First-principles data

[PBEsol ΔSCF on r2SCAN+rVV10 geometries] low-cristobalite SiO2 (101) facet terminated by single silanols at 4.9/nm², C atom (in a molecule with no bond to the surface; bonded to 3 C and Ir) of intact adsorbed (1,3-cyclohexadiene)(methylcyclopentadienyl)iridium, surface coverage 0.61 nm⁻² (remark: its lab check passed, but had no case like this): binding energy Eb of the carbon 1s level with respect to the vacuum level of the surface without adsorbates (calibrated to one measured line) = 290.45 eV
[r2SCAN+rVV10//rev-vdW-DF2] atomic Si adsorbed on Co/Si-terminated CoSi(100) precovered with 13.7 Si per nm², 1.17 nm² of surface per periodic cell (remark: the same calculation in rev-vdW-DF2 missed its lab check on clean surfaces; the surface itself rearranges; the slab's lower magnetic state isn't used): E_form using SiH4 gas and H2 gas as references = 0.27 eV, ΔE_ads relative to the clean surface (positive = weaker adsorption) = 0.53 eV
[PBEsol on HSE06 geometries] h-BN [P63/mmc], Mg on B's site next to Si on B's site, at the measured lattice, charge +1, spin 1/2, about C1 symmetry, nucleus: Mg with 4 N at 1.92 to 2.19 Å, part of the defect, 2.0 Å from the atom with the most spin: ²⁵Mg nuclear quadrupole coupling constant = 9.66 MHz, ∫(ρ↑ − ρ↓) dV over the atom's Voronoi cell = 0.006 electrons
[r2SCAN] hexagonal La2O3 [P-3m1], C on La's site, net spin 1 μB at charge +2 and 0 μB at charge +1 (remark: the same atoms are lower as another defect; the host also self-traps holes; from an extrapolated curve; such barriers missed their lab check, and real ones can be far lower): hole capture barrier Eb (classical, CCD, initial charge state q = +1) = 0.24 eV, ΔEb for h⁺ capture (Marcus), initial charge state +1 = 0.27 eV
[ωB97M-V//r2SCAN+rVV10] bulk LaCl3 [P63/m], etch reaction LaCl3(s) + CH3SH(g) → LaCl2(SCH3)(g) + HCl(g) (remark: only r2SCAN+rVV10 has a lab check's verdict): net reaction energy per atom removed = 4.70 eV
[r2SCAN on HSE06 geometries] HfO2 [Pca21], Ta on Hf's site next to Zr on Hf's site, charge 0, spin 1/2, about C1 symmetry, nucleus: Hf with 7 O at 2.04 to 2.25 Å, 3.52 Å from the atom with the most spin (remark: hardly checked against measurements for such a metal; the electron may be partly the host's own; the isotropic part lacks core polarization): ¹⁷⁷Hf isotropic hyperfine parameter a_iso = 9.91 MHz, ¹⁷⁷Hf anisotropic hyperfine parameter b (A∥ = a + 2b) = -0.30 MHz
[LAK ΔSCF on r2SCAN geometries] amorphous HfO2 between TaN(001) electrodes with 4.8 more O per nm², added O atom (bonded to 1 Hf at 2.07 Å and 4 Ta at 2.16 to 2.64 Å; 0.9 Å outside the electrode's outer plane) at O on N's site (0.9 Å outside the electrode's outer plane) in a stack (remark: atoms' shifts narrowly missed their lab check; one small model of the interface; the stack has a lower, rebuilt form; the shift's zero is unsure by a few tenths of an eV): O 1s XPS peak shift toward higher binding energy relative to the mean line of defect-free a-HfO2 at 3–5.5 Å from the metal = -0.10 eV
[PBEsol] Al3Y [P63/mmc, #194], atomic site-swapping disorder, degree of long-range order η = 0.00, 1 for perfect order, 0 for a random alloy (remark: the lattice partly rebuilt itself on relaxing; a cell changed shape, which a film might not allow): typical nearest-neighbor distance d(Y–Y) = 3.49 Å, typical separation of Y from its nearest Al neighbour = 2.96 Å, typical nearest-neighbor distance d(Al–Al) = 2.65 Å